Simulation summary

* ZnRu2V in No. 225: HSE06 hybrid DFT calculated E_g 0.00 eV
* KCsO8Br2 in No. 166: HSE06 hybrid DFT calculated E_g 5.82 eV
* PdPtCo2 in No. 129, (100) surface, 4.0 Å film: PBEsol+DMFT calculated E_g 0.00 eV
* Mo2WTa, thin (010)-oriented layer, about 9 Å thick (on the ordered crystal's own axes), with Nb for the outermost Mo: HISS+SOC calculated E_g 0.00 eV
* PtFeTi2 in No. 123, (110) surface, 10.1 Å film: HSE06 hybrid DFT calculated E_g 0.00 eV
* Sn3NiRu2Sc3, thin (10-10)-oriented layer, about 13 Å thick (on the ordered crystal's own axes), with Hf for the outermost Sc: HSE06 hybrid DFT calculated E_g 0.00 eV
* Mo2Si3C5 in No. 44: HSE06 hybrid DFT calculated E_g 0.00 eV
* AgCsTeCl6 in No. 149, (11-20) surface, 10.4 Å film: optPBE-vdW calculated E_g 1.67 eV
* GaAl3Ni4Ca2 in No. 21: r2SCAN meta-GGA calculated E_g 0.00 eV
* Hf4NiGe4 in C2/m, (110) surface, 6.9 Å film: HSE06 hybrid DFT calculated E_g 0.00 eV
* La2InGa in Fm-3m, (110) surface, 10.8 Å film: HSE06 hybrid DFT calculated E_g 0.00 eV
* Co3GaAl2 in P4/mmm: r2SCAN meta-GGA calculated E_g 0.00 eV
* Sn3PbS4 in No. 6: SOGGA calculated E_g 0.34 eV
* Sn5In3Pt4Rh2 in No. 6: DFT (PBEsol) calculated E_g 0.00 eV
* Ni2Ru5 in No. 166: r2SCAN meta-GGA calculated E_g 0.00 eV
* RhMgSr2O6 in No. 87: PBEsol+DMFT (remark: not the ground state) calculated E_g 0.00 eV
* MoPt2 in Immm, (100) surface, 9.6 Å film: HSEsol+SOC calculated E_g 0.00 eV
* Ta2AlO6 in P42/mnm, (100) surface, 9.3 Å film: HSE06 hybrid DFT calculated E_g 1.76 eV
* Al2S3 in Cmc21: optB88-vdW calculated E_g 2.66 eV [measured: Al2S3 (P61): band gap = 4.1 eV]
* Pd3PtMg2 in No. 65, (010) surface, 6.1 Å film: HSE06 hybrid DFT calculated E_g 0.00 eV
* Zn3RhCa2 in No. 194: r2SCAN meta-GGA calculated E_g 0.00 eV
* Co5Pd3 in P3m1, (11-20) surface, 5.2 Å film: HSE06 hybrid DFT calculated E_g 0.00 eV
* ordered Hf0.5Zr0.5Ag in No. 99, (110) surface, 9.7 Å film: v2-sregTM calculated E_g 0.00 eV
* AlCoRuTi in No. 216, (110) surface, 6.3 Å film: DFT-LDA calculated E_g 0.00 eV